DFT results

crystal; space group; case; functional; remark; surface energy [J/m²]
gamma''-Ni3Nb; I4/mmm; (100) surface, 3.6 Å film; PBEsol; doubtful: it includes the strain energy of another functional's geometry; 2.81